First-principles data

Compound; Case; Functional; Bader charge on Re for defect charge state q = 0 [e]
c-BAs; Re(B); r2SCAN; 0.17